| crystal | space group | theory | result |
|---|---|---|---|
| Al4InAgSe8 | C2, No. 5 | r2SCAN+rVV10 | E(VB) − E(VB−1) 0.00 eV |
| MnPd4In3 | P4/mmm | r2SCAN meta-GGA | mean Mn Bader volume 12.1 Å³; mean Pd Bader volume 18.6 Å³; mean In Bader volume 16.1 Å³ |
| Ga9Pd2Yb3 | Immm, No. 71 | r2SCAN meta-GGA | Yb 5d PDOS at E_F (states/eV/Yb atom) 0.29; Yb 4f PDOS at E_F (states/eV/Yb atom) 1.59; Pd 4d PDOS at E_F (states/eV/Pd atom) 0.18; Ga 4s PDOS at E_F (states/eV/Ga atom) 0.020; Ga 4p PDOS at E_F (states/eV/Ga atom) 0.17 |
| TcPuBa2O6 | Fm-3m, No. 225 | r2SCAN+U | occupation n_4d per Tc atom 4.7; centroid of the occupied Tc 4d PDOS (E_VBM = 0) -3.50 eV; occupation n_2p per O atom 4.9; centroid of the occupied O 2p PDOS (E_VBM = 0) -3.62 eV |
| CoGeS | P21/c | r2SCAN meta-GGA | r²SCAN bandgap excluding SOC 0.22 eV |
| Sn2SiS4 | P21/c | r2SCAN+rVV10 | shortest Si–S distance 2.11 angstrom; shortest Sn–S distance 2.64 angstrom |
| TiCr2AlC2 | P63/mmc | r2SCAN meta-GGA | incompressibility 167 GPa |
| Ni3CoMo | Cm, No. 8 | r2SCAN meta-GGA | Mo 4d PDOS at E_F (states/eV/Mo atom) 0.64; Co 3d PDOS at E_F (states/eV/Co atom) 1.04; Ni 3d PDOS at E_F (states/eV/Ni atom) 0.73 |